Simulation summary

BaO (#194) (P = 4 GPa) was studied in r²SCAN, where its a-axis length equals 4.446 Å, its c-axis length equals 5.478 Å, its crystal density equals 5.429 g/cm^3, its average nearest-neighbour interatomic distance equals 2.567 Å, its shortest O nearest-neighbour distance equals 2.567 Å and its distance from O to its farthest first-shell neighbor equals 2.739 Å. When BaO (rock salt, Fm-3m) at ambient pressure is measured, the density is 5.992 g/cm³ (298 K, X-ray density).
Within rSCAN, Ag$_5$PdSn$_2$ (#139) is found to have a N(E) within ~0.4 eV of E$_F$ of 0.335 states/eV per atom.
Within HSE06, Ca2Ag (I4/mcm) is found to have an average volume per atom of 32.2 Å³/atom.
Within PET-MAD-S 1.6 (machine-learned potential), CaLaIrZn (#38) (remark: without LO-TO splitting) is found to have a highest phonon wavenumber at q = 0 (without LO–TO splitting) of 195 1/cm.
NaAgC2 (P4/mmm) was studied in HSE06, where its average volume per atom equals 19.1 Å³/atom.
BaPdAsO$_6$ (#149) was studied in SevenNet-0 (machine-learned potential) (remark: without LO-TO splitting), where its highest phonon wavenumber at q = 0 (without LO–TO splitting) equals 609 1/cm.
Within r²SCAN, Mg$_2$BeTe$_3$ (#9) is found to have an electron effective mass of 0.37 m_0.
Within PBEsol, BaSrCa$_2$S$_8$ (#3) is found to have a mean high-frequency relative permittivity of 6.112 and a mean long-wavelength refractive index of 2.472.